Calculated properties

PBEsol gives ordered Ga₀.₆₂₅Al₀.₃₇₅As (space group R3m, #160) a me* of 0.05 mₑ.

r2SCAN gives ordered YSc₀.₅In₀.₅N₂ (space group Pmmm, #47) (lattice parameters set to Y₂ScGaN₄ values) a me* of 0.28 mₑ.

r2SCAN gives ordered AgAl₀.₅Ga₀.₅Se₂ (space group I4̄, #82) (biaxial ε∥ = +0.8%, (001) plane) a me* of 0.13 mₑ.

HSE06+D3 gives C₁₀H₈N₂S₂ (space group P2₁/c, #14) (pressure: 1 GPa) a me* of 1.39 mₑ.